DFT results

amorphous La2Si2O7, reaction La-O + H2O → La-OH + H-O of one molecule with one La-O bond, at one 2.43 Å bond picked as typical, with the attacked La bonded to 8 O, and the leaving O to 1 Si and 2 La at angles of 108° and 157° to the bond by r2SCAN+rVV10 (remark: this method missed its lab check on reaction energies; a learned potential made the glass; other bonds change too; the search is unsure in glasses with a metal) -> ΔGr (T = 25 °C, pi = 1 bar for every gas) 0.16 eV, ΔGr (T = 400 °C, pi = 1 bar for every gas) 0.78 eV, ΔGr (T = 900 °C, pi = 1 bar for every gas) 1.55 eV
AlCl3* → AlCl2* + Cl* on the Al-terminated θ-CuAl2(001) surface by harmonic transition-state theory on optB88-vdW//rev-vdW-DF2 (remark: the same calculation in rev-vdW-DF2 missed its lab check on barriers) -> log10 of the forward rate constant in s⁻¹ at 200 °C 10.0, log10 of the forward rate constant in s⁻¹ at 300 °C 10.5, log10 of the forward rate constant in s⁻¹ at 400 °C 10.8, common logarithm of the rate constant of the back reaction in s⁻¹ per site, at 300 °C and unit coverages 10.1, log10 of the reaction probability per incident gas molecule at 300 °C 0.0
zinc blende Si0.5Ge0.5 (F-43m), Va_Si defect, an ordered alloy, charge -1, spin 3/2, about Td symmetry, nucleus: Si with 4 Ge at 2.40 to 2.41 Å, 4.76 Å from the atom with the most spin, mean of 12 alike by PBEsol on HSE06 geometries (remark: the isotropic part lacks core polarization) -> ²⁹Si isotropic hf coupling (Axx + Ayy + Azz)/3 0.58 MHz, A_dip(²⁹Si) (A∥ = A_iso + 2A_dip) -0.16 MHz
wurtzite AlN containing 16.7 at.% yttrium relative to total cations, (0001) film, +2% biaxial strain, one Al40Y8N48 SQS, single-domain by r2SCAN+rVV10 (remark: not checked against measurements) -> elastic stiffness coefficient c11 (Voigt notation) 295 GPa, elastic stiffness coefficient c12 (Voigt notation) 120 GPa, elastic stiffness coefficient c13 (Voigt notation) 111 GPa, elastic stiffness coefficient c33 (Voigt notation) 258 GPa, elastic stiffness coefficient c44 (Voigt notation) 106 GPa
aqueous Al(OH)2(H2O)-SbH2 + HF reaction (Al–Sb cleavage, AlSb cluster model), extra explicit waters: 3, etchant: 1 M, path: new group binds to the metal first by PBE0-D3(BJ)/SMD//B3LYP-D4 (remark: this method missed its lab check; includes the metal's uptake of water; the metal may hold too few waters) -> relative Gibbs energy of the pre-reactive complex (25 °C, separated reactants as zero) -20.8 kJ/mol, ΔG‡(TS1) vs. separated reactants (Al–F formation + H transfer, 25 °C) 21.1 kJ/mol, relative free energy ΔG of IM1 at 25 °C (bond still intact, new ligand other than water at the metal centre, separated reactants taken as zero) -49.4 kJ/mol, Gibbs free energy of TS2 (Al–Sb bond cleavage) relative to the separated reactants at 25 °C -17.7 kJ/mol, Gibbs energy of the second intermediate relative to the separated reactants (with the bond broken and a new group other than water on the metal, 25 °C) -34.9 kJ/mol, free energy of the H-transfer transition state TS3 relative to the isolated reactants at 25 °C -30.2 kJ/mol
Li–Ni pair (neutral atoms, isolated), lowest electronic state found, relative to the separated-atom limit by scalar-relativistic r2SCAN (remark: not checked against measurements) -> V(r = 0.7 Å) 58.79 eV, V(r = 0.8 Å) 33.61 eV, V(r = 0.9 Å) 19.41 eV, V(r = 1 Å) 11.45 eV, V(r = 1.1 Å) 6.962 eV, V(r = 1.2 Å) 4.370 eV
amorphous Si3N4, reaction Si-N + H2S → Si-SH + H-N of one molecule with one Si-N bond, at one 1.81 Å bond picked as typical, with the attacked Si bonded to 4 N, and the leaving N to 3 Si at angles of 114° and 125° to the bond, with the molecule beside it, before it reacts by r2SCAN+rVV10 (remark: a learned potential made the glass; other bonds change too) -> Bader atomic charge Q of the attacked silicon centre 3.06 e, Bader charge q(N) of the leaving atom -2.24 e, Bader charge of the molecule-derived S -0.30 e, Bader effective charge of the H atom that undergoes transfer 0.18 e
α-Al2O3 (R-3c), Cd on Al's site, net spin 2 μB at charge +1 and 1 μB at charge 0 by r2SCAN + one-dimensional multiphonon theory with HSE06 coupling (remark: the carrier changes its orbital on the way; a real capture probably passes through an excited state; such values missed their lab check badly, and real capture can be far faster) -> direct non-radiative multiphonon capture cross-section for holes at 300 K, defect initially in charge state 0 1.9e-15 cm²
Zr5RuSb3 (P63/mcm), r2SCAN-relaxed structure by r2SCAN + Boltzmann transport with a constant mean free path (remark: this method missed its lab check; the mean Hall coefficient's sign depends on the scattering that is assumed; the bands' parts of the mean Hall coefficient nearly cancel, so unequal scattering could change even its sign) -> ordinary low-field Hall coefficient RH for B ∥ a at 295 K (negative for electrons) 3.02 ×10⁻¹⁰ m³/C, ordinary Hall coefficient R0 in the low-field limit (T = 295 K, H ∥ c, negative for electrons) -3.99 ×10⁻¹⁰ m³/C, ordinary Hall effect (OHE) coefficient averaged over orientations at 295 K (weak field, negative for electrons) 0.681 ×10⁻¹⁰ m³/C
Cl-covered Si(001)-2×1, reaction GeH4(g) + Cl* → GeH3* + HCl(g) (exchange with a surface group; the two bonds swap partners) at a surface Si atom, 2.36 nm² cell by ωB97M-V//r2SCAN+rVV10 (remark: not checked against measurements; includes a rearrangement after desorption) -> Ea,overall incl. desorption (largest energy increase from any state to a later one) 1.94 eV
amorphous InGaZnO4 with an areal OH density of 6.9 groups/nm², reaction O-SiH2(NEt2)* + H2O → O-SiH2(OH)* + HNEt2 (co-reactant's ligand exchange; following O-H* + SiH2(NEt2)2 → O-SiH2(NEt2)* + HNEt2; the grafted Si is bonded to one O of the surface), lateral cell area of 1.16 nm² by rev-vdW-DF2//r2SCAN+rVV10 (remark: not checked against measurements; one patch of a glass that a learned potential made) -> adsorption energy prior to reaction, negative for binding -0.76 eV, net reaction energy including product desorption, from separated reactants to separated products -0.31 eV, reaction energy at the most stable site found, from separated reactants to separated products -0.42 eV, pre-desorption reaction energy, from separated reactants to adsorbed products -1.00 eV, desorption energy E_des (gaseous product) 0.68 eV
gas-phase dissociative ionization e⁻ + Ru(PhEt)(cod) → Ru(cod)⁺ + PhEt + 2 e⁻, PhEt: ethylbenzene, cod: 1,5-cyclooctadiene by PBE0-D3(BJ)//ωB97X-D3(BJ) (remark: not checked against measurements) -> Eth (thermochemical, 0 K) 8.56 eV
Mo (Im-3m), free-standing 2.9 nm thick (110) film, 13 atomic layers by RPBE on rescaled r2SCAN geometries (remark: not checked against measurements) -> formation energy per atom relative to the parent bulk crystal at 0 K 0.182 eV/atom, energy relative to bulk, normalised to the nominal surface area (T = 0 K) 2.66 J m-2
TiN(100) (clean surface), reaction Mo(MeCp)(CO)2(NO) → O* + C8H7MoNO2* (Mo(MeCp)(CO)2(NO) = dicarbonyl(methylcyclopentadienyl)(nitrosyl)molybdenum) at a full inhibitor layer of acetylacetone (enol) (bound by Hacac → C5H7O2* + ½ H2; 3.4 per nm²), surface cell area 1.78 nm², p = 10 Pa by transition-state theory on r2SCAN+rVV10 (remark: not checked against measurements; with estimated vibrations) -> log10 γ (γ = reaction probability per collision) at 250 °C -19.8
bare Ru(0001), reaction [C4H10O3P]H* + Hf(NEtMe)4 → [C4H10O3P]Hf(NEtMe)3* + HNEtMe (Hf(NEtMe)4 = tetrakis(ethylmethylamido)hafnium) at a full inhibitor layer of butylphosphonic acid (bound by BuPO3H2 → PC4H10O3* + ½ H2; 5.7 per nm²), 1.57 nm² cell, gas at 10 Pa by transition-state theory on rev-vdW-DF2//r2SCAN+rVV10 (remark: not checked against measurements; a lower path may exist; from a constrained structure, not a true saddle; the final products' energy is unknown; the reference layer relaxed to a lower form; with estimated vibrations) -> log10 of the site-normalized net reaction rate in s⁻¹ at 150 °C, with competing channels neglected -84.9, log10 of the site-normalized net reaction rate in s⁻¹ at 250 °C, with competing channels neglected -70.0, log10 of the site-normalized net reaction rate in s⁻¹ at 350 °C, with competing channels neglected -59.9
WO3 (amorphous, OH: 4.1 nm⁻², W native oxide model) vs SiO2 (amorphous, OH: 4.1 nm⁻²), initial uptake of HfI4 with no inhibitor, p_precursor = 10 Pa by transition-state theory on optB88-vdW//r2SCAN+rVV10 (no better than guessing on published processes) (remark: r2SCAN+rVV10 missed its lab check on sticking probabilities; first steps on ideal surfaces, not a film's selectivity; one patch of a glass that a learned potential made; the reference surface relaxed to a lower form; the slab has a lower form; this approach missed its lab check on selectivity) -> base-10 logarithm of the oxidized-W-to-SiO2 uptake rate ratio at 150 °C 0.0, base-10 logarithm of the oxidized-W-to-SiO2 uptake rate ratio at 250 °C 0.0, base-10 logarithm of the oxidized-W-to-SiO2 uptake rate ratio at 350 °C -0.1